r2SCAN on r2SCAN+rVV10 geometries gives a surface Hf atom (bonded to 6 O, and to O of the adsorbate; 1.8 Å below the adsorbate-free surface's top heavy atom) beside intact adsorbed H2O2 on hydroxyl-covered monoclinic HfO2(-111) with OH densities of 2.3 nm⁻² (terminal) and 2.3 nm⁻² (bridging) (coverage 0.76 per nm²) a Bader charge of Hf (ground state) of 2.66 e and a Bader charge of Hf (with the core hole, counting its charge) of 2.80 e.